kesterite Cu2ZnSiTe4
functional: r2SCAN+rVV10
ρ_calc: 5.80 g/cm^3
formation energy with respect to competing phases: 8 meV per atom
cohesive energy: 3.31 eV atom⁻¹
expt.: Cu2ZnSiTe4 (stannite, I-42m): density = 5.77 g/cm³ (300 K, X-ray)

Ba3ZnO4 (R-3c, rhombohedral)
functional: r2SCAN
ρ_calc: 6.02 g/cm^3
formation energy with respect to competing phases: 28 meV per atom
cohesive energy: 4.86 eV atom⁻¹

CsSrH3 (Pm-3m, cubic)
functional: r2SCAN
ρ_calc: 3.23 g/cm^3

Pt3Te2 (R32, rhombohedral)
functional: r2SCAN+rVV10
ρ_calc: 13.33 g/cm^3
formation energy with respect to competing phases: 49 meV per atom
cohesive energy: 4.92 eV atom⁻¹
total density of states (TDOS) at E_F: 0.30 per eV per atom

ilmenite-type MgGeO3 (R-3, rhombohedral)
functional: r2SCAN
ρ_calc: 4.96 g/cm^3
cohesive energy: 5.16 eV atom⁻¹
expt.: density = 4.97 g/cm³ (ilmenite)

K2Ti(OH)6 (R-3, rhombohedral)
functional: r2SCAN
ρ_calc: 2.57 g/cm^3
formation energy with respect to competing phases: 6 meV per atom
cohesive energy: 4.21 eV atom⁻¹

Ba4Bi2O9 (P-1, triclinic)
functional: r2SCAN
ρ_calc: 7.02 g/cm^3
formation energy with respect to competing phases: -12 meV per atom
cohesive energy: 4.70 eV atom⁻¹

Ba5Hg (C2/m, monoclinic)
functional: r2SCAN
ρ_calc: 4.29 g/cm^3
cohesive energy: 1.99 eV atom⁻¹
total density of states (TDOS) at E_F: 0.91 per eV per atom

HfCoGe (Pnma)
functional: r2SCAN
ρ_calc: 11.38 g/cm^3
formation energy with respect to competing phases: -74 meV per atom
cohesive energy: 5.64 eV atom⁻¹
total density of states (TDOS) at E_F: 0.41 per eV per atom

MgZr5In3 (P6_3/mcm, hexagonal)
functional: r2SCAN
ρ_calc: 6.86 g/cm^3
formation energy with respect to competing phases: 8 meV per atom
cohesive energy: 4.48 eV atom⁻¹
total density of states (TDOS) at E_F: 0.74 per eV per atom

SnP2Se6 (R3)
functional: r2SCAN+rVV10
ρ_calc: 4.64 g/cm^3
formation energy with respect to competing phases: -49 meV per atom
cohesive energy: 3.21 eV atom⁻¹

SrCaTe2 (P-3m1, trigonal)
functional: r2SCAN
ρ_calc: 4.54 g/cm^3
cohesive energy: 4.08 eV atom⁻¹